Computed values

Q: What does HSE06 give for interstitial Cl in cristobalite-like GeSe2 (space group I-42d) (remark: this charge state isn't settled)?
A: The d_min(Cl–Ge), q = -3 is 2.33 Å.